DFT results

compound & space group & case & method & remark & result \\
\hline
silver (Ag) & #225 & Ti-vacancy complex (TiAg–VAg), ground-state configuration along the migration path & RPBE & a rival form or path lies close; the same calculation in PBEsol missed its lab check & lowest principal value of the elastic dipole (positive if it expands the crystal) -2.4 eV; middle principal value of the elastic dipole (positive if it expands the crystal) -2.3 eV; highest principal value of the elastic dipole (positive if it expands the crystal) -2.3 eV \\
corundum (alumina) & - & Ru interstitial defect (Ru_{i}), ground-state structure at each charge state q & DD-r²SCAN & the supercell may bias an open shell's anisotropy; not checked against measurements & lowest principal value of the elastic dipole (positive if it expands the crystal) (charge +1, Fermi level at the valence band top) 20.0 eV; middle principal value of the elastic dipole (positive if it expands the crystal) (charge +1, Fermi level at the valence band top) 22.7 eV; highest principal value of the elastic dipole (positive if it expands the crystal) (charge +1, Fermi level at the valence band top) 38.2 eV \\
C54 titanium disilicide & #70 & vanadium-on-Ti substitution & r²SCAN & not checked against measurements & lowest principal value of the elastic dipole (positive if it expands the crystal) -5.2 eV; middle principal value of the elastic dipole (positive if it expands the crystal) -4.5 eV; highest principal value of the elastic dipole (positive if it expands the crystal) -3.9 eV \\
A-type lanthanum oxide & - & Sb-on-La substitution (SbLa), ground-state structure at each charge state q & HSE & not checked against measurements & lowest principal value of the elastic dipole (positive if it expands the crystal) (charge +2, Fermi level at the valence band top) -4.6 eV; middle principal value of the elastic dipole (positive if it expands the crystal) (charge +2, Fermi level at the valence band top) -4.4 eV; highest principal value of the elastic dipole (positive if it expands the crystal) (charge +2, Fermi level at the valence band top) 4.7 eV \\
IGZO (InGaZnO4) & #10 & N-on-O substitution next to a missing In atom (NO–VIn), ordered-cation model, ground-state structure for each q & HSE & the supercell may bias an open shell's anisotropy; not checked against measurements & lowest principal value of the elastic dipole (positive if it expands the crystal) (charge +1, Fermi level at the valence band top) -3.5 eV; middle principal value of the elastic dipole (positive if it expands the crystal) (charge +1, Fermi level at the valence band top) 7.3 eV; highest principal value of the elastic dipole (positive if it expands the crystal) (charge +1, Fermi level at the valence band top) 14.0 eV \\
4H-silicon carbide & - & O-on-C substitution next to a P-on-Si substitution (OC–PSi), ground-state structure at each charge state q & HSE & the pair may not be bound; not checked against measurements & lowest principal value of the elastic dipole (positive if it expands the crystal) (charge +3, Fermi level at the valence band top) -15.0 eV; middle principal value of the elastic dipole (positive if it expands the crystal) (charge +3, Fermi level at the valence band top) -0.8 eV; highest principal value of the elastic dipole (positive if it expands the crystal) (charge +3, Fermi level at the valence band top) 10.0 eV \\
alpha-molybdenum disilicide & - & P-on-Mo substitution (PMo) & GGA-PBEsol & not checked against measurements & lowest principal value of the elastic dipole (positive if it expands the crystal) 1.8 eV; middle principal value of the elastic dipole (positive if it expands the crystal) 10.7 eV; highest principal value of the elastic dipole (positive if it expands the crystal) 12.8 eV \\
monoclinic hafnium oxide & - & P-on-O substitution (PO), ground-state structure at each charge state q & HSE & not checked against measurements & lowest principal value of the elastic dipole (positive if it expands the crystal) (charge +1, Fermi level at the valence band top) 4.1 eV; middle principal value of the elastic dipole (positive if it expands the crystal) (charge +1, Fermi level at the valence band top) 12.0 eV; highest principal value of the elastic dipole (positive if it expands the crystal) (charge +1, Fermi level at the valence band top) 19.3 eV \\
bixbyite In2O3 & Ia-3 & Si on In's site next to interstitial O, in its lowest form at each charge & r²SCAN & not checked against measurements & lowest principal value of the elastic dipole (positive if it expands the crystal) (charge +1, Fermi level at the valence band top) -7.9 eV; middle principal value of the elastic dipole (positive if it expands the crystal) (charge +1, Fermi level at the valence band top) -5.2 eV; highest principal value of the elastic dipole (positive if it expands the crystal) (charge +1, Fermi level at the valence band top) 0.8 eV \\
MnP-type nickel monosilicide & #62 & Cu-on-Ni substitution (CuNi) & RPBE & not checked against measurements & lowest principal value of the elastic dipole (positive if it expands the crystal) 1.5 eV; middle principal value of the elastic dipole (positive if it expands the crystal) 3.1 eV; highest principal value of the elastic dipole (positive if it expands the crystal) 3.5 eV \\
wurtzite gallium nitride & #186 & Ru-on-Ga substitution (RuGa), ground-state structure at each charge state q & DD-r²SCAN & not checked against measurements & lowest principal value of the elastic dipole (positive if it expands the crystal) (charge 0) 0.9 eV; middle principal value of the elastic dipole (positive if it expands the crystal) (charge 0) 3.6 eV; highest principal value of the elastic dipole (positive if it expands the crystal) (charge 0) 9.8 eV \\
zincblende Si0.5Ge0.5 & - & Zr interstitial defect (Zr_{i}), atomically ordered alloy, minimum-energy site along the migration pathway & r²SCAN & a doubtful electronic state; not checked against measurements & lowest principal value of the elastic dipole (positive if it expands the crystal) (charge 0) 8.1 eV; middle principal value of the elastic dipole (positive if it expands the crystal) (charge 0) 9.3 eV; highest principal value of the elastic dipole (positive if it expands the crystal) (charge 0) 9.3 eV \\
zincblende gallium arsenide & - & As-on-Ga antisite next to a missing Ga atom (AsGa–VGa), ground-state structure at each charge state q & HSE & - & lowest principal value of the elastic dipole (positive if it expands the crystal) (charge -1, Fermi level at the valence band top) -7.6 eV; middle principal value of the elastic dipole (positive if it expands the crystal) (charge -1, Fermi level at the valence band top) -6.8 eV; highest principal value of the elastic dipole (positive if it expands the crystal) (charge -1, Fermi level at the valence band top) -5.7 eV \\
beta-gallium oxide & - & N-on-O substitution next to a Ti-on-Ga substitution (NO–TiGa), ground-state structure at each charge state q & DD-r²SCAN & not checked against measurements & lowest principal value of the elastic dipole (positive if it expands the crystal) (charge 0) 2.3 eV; middle principal value of the elastic dipole (positive if it expands the crystal) (charge 0) 3.6 eV; highest principal value of the elastic dipole (positive if it expands the crystal) (charge 0) 3.7 eV \\
β-Si3N4 & P63/m & Bi on Si's site, in its lowest form at each charge & r²SCAN & the supercell may bias an open shell's anisotropy; not checked against measurements & lowest principal value of the elastic dipole (positive if it expands the crystal) (charge -2, Fermi level at the valence band top) 9.8 eV; middle principal value of the elastic dipole (positive if it expands the crystal) (charge -2, Fermi level at the valence band top) 11.9 eV; highest principal value of the elastic dipole (positive if it expands the crystal) (charge -2, Fermi level at the valence band top) 34.4 eV \\
wurtzite ZnO & P63mc & N on O's site next to interstitial H, in its lowest form at each charge & HSEsol & not checked against measurements & lowest principal value of the elastic dipole (positive if it expands the crystal) (charge +1, Fermi level at the valence band top) 6.6 eV; middle principal value of the elastic dipole (positive if it expands the crystal) (charge +1, Fermi level at the valence band top) 7.7 eV; highest principal value of the elastic dipole (positive if it expands the crystal) (charge +1, Fermi level at the valence band top) 9.4 eV \\
carbon (C) & #227 & substitutional Cl (ClC), ground-state structure at each charge state q & DD-r²SCAN & the spin is unsure & lowest principal value of the elastic dipole (positive if it expands the crystal) (charge +1, Fermi level at the valence band top) 22.5 eV; middle principal value of the elastic dipole (positive if it expands the crystal) (charge +1, Fermi level at the valence band top) 37.8 eV; highest principal value of the elastic dipole (positive if it expands the crystal) (charge +1, Fermi level at the valence band top) 38.5 eV \\
hexagonal close-packed ruthenium & - & substitutional Mn (MnRu) & RPBE & the same calculation in PBEsol missed its lab check & lowest principal value of the elastic dipole (positive if it expands the crystal) -2.9 eV; middle principal value of the elastic dipole (positive if it expands the crystal) -2.9 eV; highest principal value of the elastic dipole (positive if it expands the crystal) -2.6 eV \\
rhombohedral lanthanum aluminate & #167 & F-on-O substitution next to a H interstitial defect (F_{O}–H_{i}), ground-state structure at each charge state q & DD-r²SCAN & rough, as the host's stress is far from linear; not checked against measurements & lowest principal value of the elastic dipole (positive if it expands the crystal) (charge 0) 0.3 eV; middle principal value of the elastic dipole (positive if it expands the crystal) (charge 0) 8.1 eV; highest principal value of the elastic dipole (positive if it expands the crystal) (charge 0) 25.2 eV \\
c-silicon & - & substitutional As next to substitutional B (AsSi–BSi), ground-state structure at each charge state q & DD-r²SCAN & - & lowest principal value of the elastic dipole (positive if it expands the crystal) (charge 0) -9.7 eV; middle principal value of the elastic dipole (positive if it expands the crystal) (charge 0) -9.7 eV; highest principal value of the elastic dipole (positive if it expands the crystal) (charge 0) -8.8 eV \\
monoclinic zirconia & #14 & Al-on-Zr substitution next to a H interstitial defect (Al_{Zr}–H_{i}), ground-state structure at each charge state q & HSE & not checked against measurements & lowest principal value of the elastic dipole (positive if it expands the crystal) (charge -2, Fermi level at the valence band top) -10.8 eV; middle principal value of the elastic dipole (positive if it expands the crystal) (charge -2, Fermi level at the valence band top) -3.6 eV; highest principal value of the elastic dipole (positive if it expands the crystal) (charge -2, Fermi level at the valence band top) 3.7 eV \\
wurtzite beryllium oxide & #186 & missing Be atom next to a H interstitial defect (V_{Be}–H_{i}), ground-state structure at each charge state q & r²SCAN & not checked against measurements & lowest principal value of the elastic dipole (positive if it expands the crystal) (charge +1, Fermi level at the valence band top) 0.5 eV; middle principal value of the elastic dipole (positive if it expands the crystal) (charge +1, Fermi level at the valence band top) 3.5 eV; highest principal value of the elastic dipole (positive if it expands the crystal) (charge +1, Fermi level at the valence band top) 8.3 eV \\
cubic Sc2O3 & Ia-3 & interstitial H, in the lowest form on its migration path & r²SCAN & not checked against measurements & lowest principal value of the elastic dipole (positive if it expands the crystal) (charge +1, Fermi level at the valence band top) 0.9 eV; middle principal value of the elastic dipole (positive if it expands the crystal) (charge +1, Fermi level at the valence band top) 2.8 eV; highest principal value of the elastic dipole (positive if it expands the crystal) (charge +1, Fermi level at the valence band top) 5.0 eV \\
L12 scandium trialuminide & - & Ag-on-Al substitution (AgAl) & RPBE & not checked against measurements & lowest principal value of the elastic dipole (positive if it expands the crystal) 0.5 eV; middle principal value of the elastic dipole (positive if it expands the crystal) 1.9 eV; highest principal value of the elastic dipole (positive if it expands the crystal) 1.9 eV \\
germanium-I & - & F interstitial defect next to an O interstitial defect (F_{i}–O_{i}), ground-state structure at each charge state q & HSE & - & lowest principal value of the elastic dipole (positive if it expands the crystal) (charge -1, Fermi level at the valence band top) 3.1 eV; middle principal value of the elastic dipole (positive if it expands the crystal) (charge -1, Fermi level at the valence band top) 4.2 eV; highest principal value of the elastic dipole (positive if it expands the crystal) (charge -1, Fermi level at the valence band top) 15.5 eV \\
wurtzite aluminum nitride & #186 & Ge-on-Al substitution next to a missing Al atom (GeAl–VAl), ground-state structure at each charge state q & HSE & not checked against measurements & lowest principal value of the elastic dipole (positive if it expands the crystal) (charge 0) 3.5 eV; middle principal value of the elastic dipole (positive if it expands the crystal) (charge 0) 4.5 eV; highest principal value of the elastic dipole (positive if it expands the crystal) (charge 0) 7.6 eV \\
cubic BAs & F-43m & As on B's site next to interstitial H, in its lowest form at each charge & HSE & not checked against measurements & lowest principal value of the elastic dipole (positive if it expands the crystal) (charge -1, Fermi level at the valence band top) 17.3 eV; middle principal value of the elastic dipole (positive if it expands the crystal) (charge -1, Fermi level at the valence band top) 18.8 eV; highest principal value of the elastic dipole (positive if it expands the crystal) (charge -1, Fermi level at the valence band top) 18.8 eV \\
ordered Hf0.5Zr0.5O2 & #7 & hafnium–oxygen divacancy (VHf–VO), ordered alloy, lowest-energy configuration for each charge state & r²SCAN & the supercell may bias an open shell's anisotropy; not checked against measurements & lowest principal value of the elastic dipole (positive if it expands the crystal) (charge -3, Fermi level at the valence band top) 1.8 eV; middle principal value of the elastic dipole (positive if it expands the crystal) (charge -3, Fermi level at the valence band top) 12.4 eV; highest principal value of the elastic dipole (positive if it expands the crystal) (charge -3, Fermi level at the valence band top) 14.9 eV \\
sphalerite (zinc sulfide) & - & sulfur divacancy (VS–VS), ground-state structure at each charge state q & HSEsol & not checked against measurements & lowest principal value of the elastic dipole (positive if it expands the crystal) (charge +2, Fermi level at the valence band top) -2.2 eV; middle principal value of the elastic dipole (positive if it expands the crystal) (charge +2, Fermi level at the valence band top) 3.1 eV; highest principal value of the elastic dipole (positive if it expands the crystal) (charge +2, Fermi level at the valence band top) 5.2 eV \\
low quartz (silica) & - & Pt interstitial defect (Pt_{i}), ground-state structure at each charge state q & r²SCAN & not checked against measurements & lowest principal value of the elastic dipole (positive if it expands the crystal) (charge +2, Fermi level at the valence band top) -4.2 eV; middle principal value of the elastic dipole (positive if it expands the crystal) (charge +2, Fermi level at the valence band top) 5.5 eV; highest principal value of the elastic dipole (positive if it expands the crystal) (charge +2, Fermi level at the valence band top) 7.6 eV \\
zincblende gallium phosphide & - & Co-on-Ga substitution (CoGa), ground-state structure at each charge state q & DD-r²SCAN & not checked against measurements & lowest principal value of the elastic dipole (positive if it expands the crystal) (charge 0) -6.7 eV; middle principal value of the elastic dipole (positive if it expands the crystal) (charge 0) -0.1 eV; highest principal value of the elastic dipole (positive if it expands the crystal) (charge 0) -0.1 eV \\
δ-titanium nitride & - & Au-on-Ti substitution next to a missing Ti atom (AuTi–VTi), ground-state configuration along the migration path & r²SCAN & not checked against measurements & lowest principal value of the elastic dipole (positive if it expands the crystal) 8.1 eV; middle principal value of the elastic dipole (positive if it expands the crystal) 14.4 eV; highest principal value of the elastic dipole (positive if it expands the crystal) 20.9 eV \\